Computed values

Compound & Symmetry & System & Method & Remark & Result \\
\hline
2H-MoSe2 & P63/mmc & interstitial Ti, with the pure elements as reservoirs & rev-vdW-DF2 with HSE06 band edges & a lower state may be missing; not checked against measurements & defect formation energy with E_F halfway between the VBM and CBM 1.56 eV; favoured charge state with the Fermi energy at the middle of the band gap 2 e \\
GaAlSb₂ & P4̄m2, #115 & P_Ga, ordered alloy, elemental reference states for all atomic chemical potentials & HSE06 & not checked against measurements & defect formation energy with E_F halfway between the VBM and CBM 2.21 eV; favoured charge state with the Fermi energy at the middle of the band gap 1 e; formation energy at the VBM for charge state +2 1.38 eV; formation energy at the VBM for charge state +1 1.66 eV; formation energy at the VBM for charge state 0 2.27 eV \\
ZrSiO4 & I41/amd & N on O's site, with the pure elements as reservoirs & r2SCAN with HSE06 band edges & not checked against measurements & defect formation energy with E_F halfway between the VBM and CBM 4.61 eV; favoured charge state with the Fermi energy at the middle of the band gap -1 e \\
Ga₃AlP₄ & P4̄3m, #215 & Nb_Ga, ordered alloy, elemental reference states for all atomic chemical potentials & r2SCAN with HSE06 band edges & not checked against measurements & defect formation energy with E_F halfway between the VBM and CBM 1.62 eV; favoured charge state with the Fermi energy at the middle of the band gap 0.00 e \\